Simulation summary

formula	symmetry	system	functional	remark	formation energy per atom [eV per atom]	experimental value
LiLaCdSb2	#47	-	r2SCAN	-	-0.7	-
CoNiGeSi	#11	1 + 1 superlattice	SCAN	doubtful: it includes the strain energy of another functional's geometry	-0.4	-
PtPdTe2SeS	#6	1 + 1 superlattice	PBE+D3(BJ)	-	-0.4	-
Ni2AgSn	#225	-	r2SCAN	doubtful: it includes the strain energy of another functional's geometry	0.0	-
marcasite-type OsP2	Pnnm	-	PBEsol	-	-0.6	formation enthalpy -31.5 kcal/mol (298 K)
ZrSnS3Te	#4	4 + 4 superlattice	AM05	doubtful: it includes the strain energy of another functional's geometry	-0.6	-
Cu3Te2	P4mm	-	PBEsol	-	0.0	-
InGaTe2	-	2D sheet	PBE+D3(BJ)	-	-0.2	-
ZrScRu6C2	P4/mmm	2 + 2 superlattice	PBE	-	-0.3	-
LaThAg4	#191	1 + 1 superlattice	AM05	-	-0.2	-
HfTiWMoSi4	#25	1 + 1 superlattice	PBE	doubtful: it includes the strain energy of another functional's geometry	-0.3	-
ZrWSn2S8	#12	-	LDA	-	-0.8	-